Simulation summary

| formula | case | functional | remark | leading-edge position of the O K-edge XAS at σ_abs = 0.25 Mb [eV] | center of mass of the O K-edge XAS spectrum between 528 and 548 eV [eV] | O K-edge absorption peak energy (single peak) [eV] |
|---|---|---|---|---|---|---|
| InGaZnO4 in a low-density amorphous state at 4.75 g/cm³ | mean spectrum of 32 random O atoms, no defects present, broadening width 1 eV, energy scale anchored to the peak measured in ZnO | r2SCAN with a full core hole | such values missed their lab check; a learned potential made the glass | 531.75 | 538.51 | 534.6 |